DFT results

Au4SiGeO6 (P1) by TM (remark: doubtful: it includes the strain energy of another functional's geometry) -> ΔH$_{mix}$ relative to Au$_{2}$GeO$_{3}$ (Cc) and Au$_{2}$SiO$_{3}$ (Cc) 2.685 meV atom⁻¹